Calculated properties

PBE predicts that a sheet of Ta2Se3S (remark: without LO-TO splitting) has a highest-frequency Γ mode without LO–TO splitting of 342 cm^-1.